Simulation summary

formula; method; remark; reaction enthalpy at 298 K [kJ/mol]
gas-phase reaction AsH3 + H2O → AsH2(OH) + H2; ωB97M(2)//PBE0-D3(BJ); not checked against measurements; 46.2